Simulation summary

- amorphous phase of In-Ga-Zn-O with 3:1:1 cation stoichiometry, O vacancy with one H 3.0 Å away (charge 0; as H on metal; the missing O was bonded to 2 In, 1 Ga and 1 Zn; the metals nearest to the vacant site are In at 2.0 Å, In at 2.1 Å, In at 2.5 Å, Zn at 2.6 Å and Ga at 3.2 Å): DFT (r2SCAN) (remark: not checked against measurements; a learned potential made the glass; this form is never the stable one in HSE06) square root of the second central moment of the full EPR spectrum due to In, Ga and H hyperfine interactions 283.6 mT, standard deviation of the full EPR spectrum due to In, Ga and H hyperfine splittings excluding the largest-contributing nucleus 136.6 mT, fractional spin participation ratio in a supercell of approximately 170 atoms 0.055
- amorphous phase of In-Ga-Zn-O with 4:1:1 cation stoichiometry, O vacancy with one H 4.2 Å away (charge 0; as H on metal; the missing O was bonded to 1 In and 2 Ga; the metals nearest to the vacant site are In at 1.9 Å, Zn at 2.0 Å, In at 2.4 Å, In at 2.5 Å and Ga at 3.4 Å): HSE06 on r2SCAN geometries (remark: not checked against measurements; a learned potential made the glass; the structure isn't a minimum in HSE06; this form is never the stable one in HSE06) square root of the second central moment of the full EPR spectrum due to In, Ga and H hyperfine interactions 380.3 mT, standard deviation of the full EPR spectrum due to In, Ga and H hyperfine splittings excluding the largest-contributing nucleus 5.9 mT, fractional spin participation ratio in a supercell of approximately 170 atoms 0.036
- amorphous phase of In-Ga-Zn-O with 2:1:2 cation stoichiometry, O vacancy with one H 3.6 Å away (charge 0; as H on metal; the missing O was bonded to 1 In, 1 Ga and 1 Zn; the metals nearest to the vacant site are In at 1.9 Å, In at 2.0 Å, In at 2.1 Å, In at 3.3 Å and In at 3.8 Å): HSE06 on r2SCAN geometries (remark: not checked against measurements; a learned potential made the glass; this form is never the stable one in HSE06) square root of the second central moment of the full EPR spectrum due to In, Ga and H hyperfine interactions 223.5 mT, standard deviation of the full EPR spectrum due to In, Ga and H hyperfine splittings excluding the largest-contributing nucleus 82.3 mT, fractional spin participation ratio in a supercell of approximately 160 atoms 0.066
- amorphous In-Ga-Zn oxide (In:Ga:Zn = 2:1:1), O vacancy with one H 2.4 Å away (charge 0; as H on metal; the missing O was bonded to 1 In and 2 Ga; the metals nearest to the vacant site are In at 1.8 Å, In at 2.4 Å, Ga at 2.6 Å, Zn at 3.0 Å and Ga at 3.5 Å): LAK on r2SCAN geometries (remark: not checked against measurements; a learned potential made the glass; this form is never the stable one in HSE06) square root of the second central moment of the full EPR spectrum due to In, Ga and H hyperfine interactions 598.8 mT, standard deviation of the full EPR spectrum due to In, Ga and H hyperfine splittings excluding the largest-contributing nucleus 5.9 mT, fractional spin participation ratio in a supercell of approximately 170 atoms 0.025
- amorphous In-Zn oxide (In:Zn = 5:1), O vacancy holding one H (charge 0; with one electron trapped on metals): LAK on r2SCAN geometries (remark: not checked against measurements; a learned potential made the glass; such forms are almost never the stable ones; most sites may ionize in a larger cell; some sites ionize in HSE06; some sites have a separate and much higher structure than the next lower charge's) SD of the complete ESR hyperfine pattern from In, Ga and H (7-site average) 313.0 mT, minimum standard deviation of the full EPR spectrum due to In, Ga and H hyperfine coupling among 7 sites 165.3 mT, σ of the entire EPR pattern (In, Ga and H hfs), max of 7 sites 447.1 mT, site-to-site scatter (1σ, 7 sites) in the standard deviation of the entire EPR pattern arising from In, Ga and H hyperfine interactions 107.0 mT
- amorphous-phase In2O3, O vacancy with one H 3.3 Å away (charge 0; as H on metal; the missing O was bonded to 3 In; the metals nearest to the vacant site are In at 1.6 Å, In at 2.1 Å, In at 2.4 Å, In at 3.1 Å and In at 3.8 Å): LAK on r2SCAN geometries (remark: not checked against measurements; a learned potential made the glass; this form is never the stable one in HSE06) square root of the second central moment of the full EPR spectrum due to In, Ga and H hyperfine interactions 206.0 mT, standard deviation of the full EPR spectrum due to In, Ga and H hyperfine splittings excluding the largest-contributing nucleus 128.3 mT, fractional spin participation ratio in a supercell of approximately 180 atoms 0.059
- amorphous phase of In-Ga-Zn-O with 2:3:1 cation stoichiometry, O vacancy with one H 3.0 Å away (charge 0; as H on metal; the missing O was bonded to 2 Ga and 1 Zn; the metals nearest to the vacant site are Zn at 2.1 Å, In at 2.1 Å, In at 2.5 Å, Ga at 3.2 Å and Ga at 3.6 Å): HSE06 on r2SCAN geometries (remark: not checked against measurements; a learned potential made the glass; this form is never the stable one in HSE06) square root of the second central moment of the full EPR spectrum due to In, Ga and H hyperfine interactions 626.0 mT, standard deviation of the full EPR spectrum due to In, Ga and H hyperfine splittings excluding the largest-contributing nucleus 13.1 mT, fractional spin participation ratio in a supercell of approximately 170 atoms 0.025
- amorphous phase of In-Ga-Zn-O with 4:2:3 cation stoichiometry, O vacancy holding one H (charge 0; as H on metal; the missing O was bonded to 1 In, 1 Ga and 1 Zn; nearest metals Ga at 2.1 Å, Zn at 2.2 Å, In at 2.5 Å, Zn at 3.0 Å and Zn at 3.5 Å): HSE06 on r2SCAN geometries (remark: not checked against measurements; a learned potential made the glass; it may ionize in a larger cell; this form is never the stable one in HSE06) square root of the second central moment of the full EPR spectrum due to In, Ga and H hyperfine interactions 116.2 mT, standard deviation of the full EPR spectrum due to In, Ga and H hyperfine splittings excluding the largest-contributing nucleus 21.5 mT, fractional spin participation ratio in a supercell of approximately 170 atoms 0.025